With MACE-MPA-0 (machine-learned potential), we obtain for HfNbSe4 [#115] (remark: without LO-TO splitting) a highest-frequency Γ mode without LO–TO splitting of 181 cm^-1. Calculations on Sc4In2GaAlN8 [Cm] (+4.5% uniaxial strain along [010], other dimensions held) with DFT (PBEsol) yield an average nearest-neighbor distance ⟨dNN⟩ of 2.168 angstrom, a minimum first-shell distance around N of 2.078 angstrom and a maximum first-shell bond length around nitrogen of 2.371 angstrom. Calculations on CSi3 [#156] with DFT-LDA (remark: without LO-TO splitting) yield a highest-frequency Γ mode without LO–TO splitting of 720 cm^-1. With PET-OMat-S (machine-learned potential), we obtain for stannite copper manganese tin sulfide ((100) in-plane biaxial strain of -1.5%) a volume of 20 Å³ per atom. Calculations on MgAg2Al [Fm-3m] with r2SCAN meta-GGA yield a calculated density of 6.600 g/cc, an average nearest-neighbor distance ⟨dNN⟩ of 2.794 angstrom, a lattice constant a of 6.453 angstrom and an average of the 8 shortest interatomic distances from the Al site of 2.794 angstrom. Calculations on simple cubic elemental tin (at a pressure of 4 GPa) with revPBE yield a density of electronic states g(E) within roughly 0.2 eV on either side of the Fermi level of 0.506 states/eV per atom and a Fermi-surface average of vF of 14.04 10⁵ m/s. Calculations on PbSn4S5 [#139] with DFT (PBE) yield a volume of 26 Å³ per atom. With SCAN, we obtain for Mg2AgCd [Fm-3m] a density of electronic states g(E) within roughly 0.2 eV on either side of the Fermi level of 0.251 states/eV per atom and a Fermi-surface average of vF of 13.39 10⁵ m/s. Calculations on Pb2SnTiO6 [#38] with PW91 yield a volume of 15 Å³ per atom. With GW (G0W0 from PBE), we obtain for Al2AsSb [R3m] a theoretical Eg of 1.4 eV. Calculations on TiGeO4 [#65] with DFT (PBEsol) (remark: doubtful) yield an average high-frequency dielectric constant of 5.975. With PET-MAD-S 1.6 (machine-learned potential), we obtain for BaSrZr2O6 [#123] (at a pressure of 3 GPa) a volume of 14 Å³ per atom. With DFT (PBEsol), we obtain for indium gallium zinc oxide [#160] a volume of 12 Å³ per atom. With DFT (PBE), we obtain for Ge2ZrNbO6 [#38] a volume of 14 Å³ per atom. With HSE06 hybrid DFT, we obtain for hexagonal trisodium antimonide (with the lattice vectors of Na3Bi) a theoretical Eg of 0.8 eV. As measured, Na3Sb (hexagonal, P63/mmc) has a band gap of 1.1 eV (n-type photocathode). Calculations on Mo2SSe3 [#156] ((0001) in-plane biaxial strain of +2%) with rSCAN yield a theoretical Eg of 0.4 eV.